Nb2Ru (I4/mmm, tetragonal), V_Nb[0], 27-atom cell, Ru-rich growth conditions by PET-MAD-S 1.6 (machine-learned potential) → E_form 2.00 eV
La2AsSe (P4/mmm, tetragonal) by PET-MAD-S 1.6 (machine-learned potential) → Hill shear modulus 37.92 GPa, VRH-averaged elastic modulus E 95.44 GPa, elastic tensor component C11 111.7 GPa, elastic tensor component C12 64.34 GPa, elastic tensor component C13 18.56 GPa, elastic tensor component C33 166.4 GPa
HgSe (Pmn21, orthorhombic) by HSE → formation energy per atom -0.21 eV/atom; vs experimental value: HgSe (F-43m): formation enthalpy = -43.3 kJ/mol
Ni2CuAl (1 0 0) surface (I4/mmm, tetragonal), d_slab = 5.6 Å by r²SCAN → electron work function 4.66 eV
Ag2TlAsS4 (I222), (010) surface, 16.9 Å film by HISS (remark: doubtful: the cells may differ in a second way, such as a distortion that only some of them made, so their differences needn't come from the stated change) → electron affinity (EA) 3.93 eV
K2Ag2GeS4 (0 0 1) surface (Fddd, orthorhombic), d_slab = 10.4 Å by PET-MAD-S 1.6 (machine-learned potential) → surface formation energy 0.24 J m-2
CaPd2Sn (0 0 1) surface (Pmmn, orthorhombic), d_slab = 10.6 Å by HSE → electron work function 2.92 eV
Ca2RhIn8 (P4/mmm, tetragonal), V_In[0] (site 3 of 3), simulation box of 33 atoms by r2SCAN+D3(BJ)-ATM → density of states N(E) averaged over approximately EF ± 0.4 eV 0.390 states/eV per atom
LaCuO3 (0 1 0) surface (Pbcm, orthorhombic), d_slab = 12.6 Å by HSE → surface formation energy 0.98 J m-2
Y2BiTe (R-3m, rhombohedral), I_Te, 1/7 substitution by OFR2 (remark: doubtful: it includes the strain energy of another functional's geometry) → substitutional energy 1.25 eV
AmI2 (P21/c, monoclinic) by HISS → maximum site-projected spin moment 6.740 μB
La2O3 (Pnma, orthorhombic) by r²SCAN → formation energy per atom -3.68 eV/atom; vs experimental value: La2O3 (A-type, P-3m1): formation enthalpy = -1793.7 kJ/mol (298 K)
LaAg2Zn (R-3m, rhombohedral) by r2SCAN+SOC → density of states N(E) averaged over approximately EF ± 0.2 eV 0.699 states/eV per atom, mean Fermi speed 4.860 10⁵ m/s
Ta3AlC (Cmcm, orthorhombic) by LDA (remark: doubtful: it includes the strain energy of another functional's geometry) → formation energy per atom -0.48 eV/atom
Hg5S3Se2 (C2), (100) surface, 18.9 Å film by WC → ionization potential 5.59 eV
Mg2NbN3 (C2/c, monoclinic) by GGA-PBEsol → bulk modulus B0 153 GPa
YRuSn2, (001) surface slab, ~11 Å thick, indexed on the ordered crystal's axes, outermost Sn replaced by Ga by GGA-PBEsol → average nearest-neighbor distance 2.679 Å, out-of-plane distance between the outermost atoms 9.896 Å, nearest-neighbor distance between a substituted site and the rest of the film 2.481 Å
RbH2OF (0 1 0) surface (Pnma, orthorhombic), d_slab = 8.3 Å by vdW-DF3-opt2 (remark: doubtful: it includes the strain energy of another functional's geometry) → surface formation energy 0.34 J m-2
1T-PtTe2, Ti_Pt, doped with 11.1% titanium by MGGAC → density of states N(E) averaged over approximately EF ± 0.4 eV 0.323 states/eV per atom
SnSi5C6 (R3, rhombohedral), Sb_Si (site 2 of 3), doped with 5% antimony by GGA-PBEsol → calculated widest band gap in the vicinity of the Fermi level 2.127 eV, calculated HOMO-LUMO gap 0.000 eV
Ti3VCN3 (R3m, rhombohedral) by GGA-PBEsol → elastic tensor component C33 552.5 GPa, elastic tensor component C44 228.3 GPa, Poisson's ratio νH in the Hill approximation 0.219, longitudinal sound velocity vl (polycrystalline) 10.18 km s⁻¹, transverse wave speed cT in a polycrystalline solid 6.107 km s⁻¹, Debye temperature from elastic constants 960.5 K
Nb2Pt3 (Immm), (001) surface, 14.2 Å film by r²SCAN → density of states N(E) averaged over approximately EF ± 0.2 eV 1.073 states/eV per atom
Ru5Co7 (P3m1), Mn substituting for Co (site 1 of 7), 14.3% Mn by GGA-PBEsol → density of states N(E) averaged over approximately EF ± 0.4 eV 1.149 states/eV per atom, spin polarization ratio near the Fermi energy -9.10 %, total magnetic moment per cell 7.165 μB, maximum site-projected spin moment 1.690 μB
Hf3NbAl2C2 (P3m1), (11-20) surface, 8.0 Å film by HISS → electron work function 3.12 eV